Simulation summary

Calculations on cubic TiTaMo₂ in F4̄3m, #216 with PBEsol yield a bulk modulus of 217 GPa.
With PBEsol, we obtain for rocksaline MgMoN₂ (at 3 gigapascals) a bulk modulus of 276 GPa.